compound & space group & theory & formation enthalpy [eV atom⁻¹] & experimental value \\
\hline
NbMo2O6 & P42/mnm & r2SCAN & -2.30 & - \\
BaHgO2 (barium mercury oxide) & R-3m & r2SCAN & -1.78 & - \\
AgFe2GaTe4 (silver iron gallium telluride) & I-42m & r2SCAN+rVV10 & -0.12 & - \\
C14 Laves phase ScTc2 & P63/mmc & r2SCAN & -0.33 & - \\
intermetallic Sc3Tl4 & R-3 & r2SCAN & -0.25 & - \\
AsCdInS & R3m & r2SCAN & -0.58 & - \\
HfTe3 (hafnium telluride) & P21/m & rev-vdW-DF2 & -0.62 & - \\
orthorhombic CoTe2 & Pnnm & r2SCAN & -0.17 & formation enthalpy = -19.5 kcal/mol, or -0.282 eV/atom (measured at 603-723 K, corrected to 298 K with estimated heat capacity change, emf cell) \\